{"formula": "AlGaInP3", "sg": "P21", "xc": "HSE06", "calculated widest gap near the Fermi level [eV]": 2.251, "calculated gap between filled and empty levels [eV]": 2.251}